Compound & Symmetry & Case & Theory & Remark & Result \\
\hline
Mg2Zn3S3Te2 & R3m & (11-20) surface, 6.1 Å film & HSEsol & - & calculated min. direct gap 3.088 eV \\
Hg$_4$MgSTe$_4$ & #44 & - & HSE06 hybrid DFT & - & calculated min. direct gap 0.300 eV \\
calcium zinc nitride Ca$_2$ZnN$_2$ & #139 & (100) slab, 5.3 Å thick & DFT-LDA & - & surface energy per unit area 1.63 J/m^2 \\
intermetallic TiNbMo$_4$Ru$_2$ & #166 & (10$\bar{1}$0) slab, 3.8 Å thick & r2SCAN meta-GGA & - & surface energy per unit area 2.57 J/m^2 \\
intermetallic Pt$_4$NiAu & #123 & (101) slab, 10.7 Å thick & r²SCAN+rVV10 & - & mean density of states in a window of roughly ±0.2 eV centred on E$_F$ 0.850 states/eV per atom; DOS spin polarization near E$_F$ -15.47 %; maximum local spin moment 1.244 μB \\
Al$_5$GaAs$_3$Sb$_3$ & #6 & Ti substituting for Al (site 2 of 5), on 1 of 20 sublattice sites & DD-r²SCANH & - & calculated maximum bandgap in the neighbourhood of the Fermi energy 1.342 eV; calculated HOMO-LUMO gap 1.342 eV; total spin magnetic moment of the cell 1 μB; maximum local spin moment 0.892 μB \\
CaAu2Al & R-3m & - & r2SCAN meta-GGA & - & mean density of states in a window of roughly ±0.4 eV centred on E$_F$ 0.421 states/eV per atom \\
L12 CrPd3 & Pm-3m & neutral H interstitial, 32-atom cell & r2SCAN meta-GGA & - & mean density of states in a window of roughly ±0.4 eV centred on E$_F$ 1.054 states/eV per atom; total spin magnetic moment of the cell 0.001 μB; maximum local spin moment 3.568 μB \\
PbClBr & Pnma & (110) surface, 7.8 Å film & r2SCAN meta-GGA & - & ionization potential 7.01 eV \\
zirconium titanium nitride ZrTiN$_2$ & #141 & (001) slab, 4.4 Å thick & HSE06 hybrid DFT & - & mean density of states in a window of roughly ±0.2 eV centred on E$_F$ 0.440 states/eV per atom \\
lanthanum aluminum germanide LaAl$_2$Ge$_2$ & - & (11$\bar{2}$0) slab, with a thickness of about 8 Å & HSE06 hybrid DFT & doubtful: this k-mesh is coarse for a metal & electron work function 3.55 eV \\
Ca2Pd6Sb3 & P-62m & - & DFT (PBEsol) & - & mean density of states in a window of roughly ±0.4 eV centred on E$_F$ 0.411 states/eV per atom; modulus of rigidity (Hill average) 23.03 GPa; Young's modulus (Voigt–Reuss–Hill average) 63.69 GPa; second-order elastic constant C$_{11}$ 114.5 GPa; second-order elastic constant C$_{12}$ 87.93 GPa; second-order elastic constant C$_{13}$ 65.30 GPa \\
TiRb$_2$Br$_4$I$_2$ & #12 & (010) slab, 3.7 Å thick & DFT (PBEsol) & - & surface energy per unit area 0.09 J/m^2 \\
Ir6Fe3Ni5 & Amm2 & - & r2SCAN meta-GGA & - & calculated bandgap 0.00 eV \\
Al6N5As & R3 & - & mTASK & - & calculated maximum bandgap in the neighbourhood of the Fermi energy 3.855 eV; calculated HOMO-LUMO gap 3.855 eV \\
intermetallic IrRhNi$_2$ & #99 & - & DFT-LDA & - & mean density of states in a window of roughly ±0.4 eV centred on E$_F$ 1.596 states/eV per atom; maximum local spin moment 0.001 μB \\